First-principles data

We ran AM05 on Mo₂HfSi₆ (space group C222) (remark: doubtful: the average over energy may be far from the value at the Fermi level itself, and can even change the other way) and found that its density of states within about 0.2 eV of the Fermi level is 0.290 states/eV per atom. We ran DFT (r2SCAN) on InCuAgY (space group F4̄3m) and found that its density of states within about 0.2 eV of the Fermi level is 0.332 states/eV per atom, its mean Fermi velocity is 7.451 10⁵ m/s, its Drude plasma energy (mean over directions) is 4.944 eV and its resistivity times mean free path, ρλ (mean over directions) is 15.45 10⁻¹⁶ Ω m².